First-principles data

crystal; space group; system; functional; remark; result
Pt6AgIn; P4/mmm; -; HSE06; -; density of states within about 0.4 eV of the Fermi level 0.652 states/eV per atom
BaSnF6; Fm-3m; (001) surface, 13.6 Å film; r2SCAN; -; surface energy 0.3 J/m²
TiV2Si6; C222; -; LDA; doubtful: it includes the strain energy of another functional's geometry; formation energy -0.6 eV per atom
BaAuO2; P6_3/mmc; (11-20) face, 8.4 Å film; r2SCAN; -; "mean distance to the nearest neighbour 2.077 Å; distance between the film's outermost nuclei 6.179 Å; shortest distance between two atoms 1.885 Å"
InAl5P6; C222; -; HSE06; -; "calculated widest gap near the Fermi level 2.329 eV; calculated gap between filled and empty levels 2.329 eV"
BeGeN2; Pna2_1; (010) face, 11.8 Å film; HISS+SOC; -; ionization potential 7.3 eV
Hf3Cu4Si2; P-62m; V_{Cu}^0 (9-fold site), 27-atom cell, from the pure elements; PET-MAD-S 1.6 (machine-learned potential); -; formation energy 1.1 eV
BaAl3GaO7; P6_3; -; PBEsol; -; formation energy -2.9 eV per atom
BaSi2; P6/mmm; Cs substituting for Ba, 4.17% Cs; HSE12; -; density of states within about 0.4 eV of the Fermi level 0.401 states/eV per atom
TiGeO4; Cm; V_{O}^0 (site 5 of 8), 36-atom cell, from the pure elements; optB86b-vdW; doubtful: it includes the strain energy of another functional's geometry; formation energy 5.1 eV
KNaGeO3; Pna2_1; V_{O}^0 (site 2 of 3), 48-atom cell; r2SCAN; -; "mean outward shift of the defect site's first shell of neighbours -0.200 Å; largest shift of a host atom 0.206 Å"
Pt3Al; Pm-3m; (311) surface, 7.0 Å film; r2SCAN; -; density of states within about 0.2 eV of the Fermi level 0.640 states/eV per atom